[PBEsol] LaB2C (R-3m), yttrium substituting for lanthanum (3-fold site), 1/6 substitution: electronic DOS in a window of about ±0.4 eV centered on the Fermi energy = 0.286 states/eV per atom
[PBEsol] Sr2MgS2I2 (I4/mmm): formation energy from the elements = -1.82 eV atom⁻¹
[LDA] SiBiTe3 (P-31m), sheet, 1 layer: formation energy from the elements = -0.10 eV atom⁻¹
[LDA] Ni2As (Fm-3m): electronic DOS in a window of about ±0.2 eV centered on the Fermi energy = 0.875 states/eV per atom, average Fermi velocity = 4.308 10⁵ m/s